- phenacite-type Ge<sub>3</sub>N<sub>4</sub>, C at the N position (site 2 of 2), 1 out of 16: DFT (PBE) net spin moment of the cell 1 μB, largest spin moment on one atom 0.380 μB
- Al<sub>2</sub>SeS, neutral vacant Al site (next to 1 Al and 3 Se) in a sheet, calculated in a cell of 36 atoms: DFT (PBE) net spin moment of the cell 0.994 μB, largest spin moment on one atom 0.100 μB
- Ga<sub>6</sub>Al<sub>2</sub>TeSe<sub>7</sub> (space group No. 156), Si at the Al position (site 2 of 2), 16.7% Si doping: PBE+rVV10L (remark: doubtful) net spin moment of the cell 0.493 μB, largest spin moment on one atom 0.067 μB
- Si3Ge3N8 (space group R3), neutral N vacancy (next to 3 Ge), 28-atom cell: r2SCAN meta-GGA net spin moment of the cell 1 μB, largest spin moment on one atom 0.133 μB
- InGaN<sub>2</sub> (space group No. 8), neutral interstitial N, calculated in a cell of 36 atoms: PBE+D3 net spin moment of the cell 1.074 μB, largest spin moment on one atom 0.454 μB
- FeTeSe (space group No. 31), Mn at the Fe position, 25% Mn doping: DFT (PBE) net spin moment of the cell 1 μB, largest spin moment on one atom 1.422 μB
- BP (space group No. 119), neutral vacant P site, +1.6% biaxial strain in the (001) plane, 32-atom supercell: DFT-LDA (remark: doubtful) net spin moment of the cell 0.449 μB, largest spin moment on one atom 0.017 μB
- Cs2MnS2 (space group Ibam), P substituting for S, 25% P: r2SCAN meta-GGA net spin moment of the cell 9 μB, largest spin moment on one atom 3.964 μB
- anhydrite (CaSO4) (space group Cmcm), neutral Ca vacancy, 48-atom cell: r2SCAN meta-GGA net spin moment of the cell 2 μB, largest spin moment on one atom 0.130 μB
- Ba2MnO3 (space group C2/c), neutral Mn vacancy, 24-atom cell: PBEsol+U (remark: not the ground state) net spin moment of the cell 13 μB, largest spin moment on one atom 4.382 μB
- Al<sub>2</sub>InGaO<sub>6</sub> (space group No. 146), Mo at the Al position (site 2 of 2), 1 out of 8: AM05 net spin moment of the cell 3 μB, largest spin moment on one atom 2.401 μB
- TiSnS<sub>3</sub>Se (space group No. 156), neutral vacant S site (site 2 of 3), +1.6% biaxial strain in the (0001) plane, 24-atom supercell: DFT-LDA (remark: doubtful: the moment doesn't fit the electron count, so bands are partly filled on this k-mesh) net spin moment of the cell 1 μB, largest spin moment on one atom 0.351 μB
- hexagonal CrSi<sub>2</sub>, neutral vacant Si site, calculated in a cell of 27 atoms: DFT (PBEsol) (remark: doubtful: the moment doesn't fit the electron count, so bands are partly filled on this k-mesh) net spin moment of the cell 3.003 μB, largest spin moment on one atom 0.611 μB
- Ca4Te3Se (space group Pm-3m), Bi substituting for Ca (next to 2 Se and 4 Te), 25% Bi: RPBE (remark: doubtful: the moment doesn't fit the electron count, so bands are partly filled on this k-mesh) net spin moment of the cell 0.536 μB, largest spin moment on one atom 0.167 μB
- zincochromite (ZnCr<sub>2</sub>O<sub>4</sub>), neutral vacant Cr site, calculated in a cell of 28 atoms: DFT (PBEsol) (remark: not the ground state) net spin moment of the cell 18 μB, largest spin moment on one atom 2.758 μB
- ScGaAl<sub>2</sub>N<sub>4</sub> (space group No. 6), Si at the Al position (site 2 of 2), 1 out of 8: DFT (PBEsol) net spin moment of the cell 0.926 μB, largest spin moment on one atom 0.197 μB
- BPS<sub>4</sub> (space group No. 23), neutral vacant P site, +2.4% biaxial strain in the (001) plane, 36-atom supercell: rev-vdW-DF2 net spin moment of the cell 1 μB, largest spin moment on one atom 0.147 μB
- GeSi<sub>2</sub>N<sub>4</sub> (space group No. 6), neutral vacant Si site (site 1 of 4), calculated in a cell of 28 atoms: DFT (PBE) net spin moment of the cell 4 μB, largest spin moment on one atom 0.625 μB
- YSeH (space group No. 187), Bi at the Se position, 1 out of 8: DFT (PBEsol) (remark: doubtful: the moment doesn't fit the electron count, so bands are partly filled on this k-mesh) net spin moment of the cell 0.876 μB, largest spin moment on one atom 0.186 μB
- sodalite-type Ca<sub>4</sub>Al<sub>6</sub>O<sub>13</sub>, neutral vacant Ca site, calculated in a cell of 46 atoms: DFT-LDA net spin moment of the cell 2 μB, largest spin moment on one atom 0.667 μB
- rock-salt NaF, Co at the Na position, 1 out of 16: DFT (PBE) net spin moment of the cell 2.073 μB, largest spin moment on one atom 2.020 μB
- CrN (space group No. 139), neutral vacant N site, calculated in a cell of 32 atoms: DFT (PBE) net spin moment of the cell 0.851 μB, largest spin moment on one atom 2.091 μB
- 6H-CdI<sub>2</sub> (space group No. 156), Se at the I position (site 3 of 6), 16.7% Se doping: vdW-DF-cx net spin moment of the cell 1 μB, largest spin moment on one atom 0.567 μB
- Al<sub>2</sub>CTe (space group No. 160), neutral vacant C site, calculated in a cell of 28 atoms: r2SCAN meta-GGA net spin moment of the cell 2 μB, largest spin moment on one atom 0.079 μB